DFT results

1. Sr2FeTaO6 (P2_1/c): r2SCAN (remark: with a line 90% as strong at 185 cm⁻¹) ν (strongest IR line) 198 1/cm
2. MnCr3V4O16 (P2/m): r2SCAN+U ν (strongest IR line) 637 1/cm, integrated intensity of the strongest infrared band 5892 km/mol per formula unit, total IR intensity per unit volume 86.11 km/mol per Å³, fraction of the total IR intensity in the strongest line 25 %, ω_max(Γ) without LO-TO splitting 997 1/cm
3. SrFeSbO6 (P312): r2SCAN ν (strongest IR line) 494 1/cm, integrated intensity of the strongest infrared band 3077 km/mol per formula unit, total IR intensity per unit volume 60.77 km/mol per Å³, fraction of the total IR intensity in the strongest line 42 %, ω_max(Γ) without LO-TO splitting 678 1/cm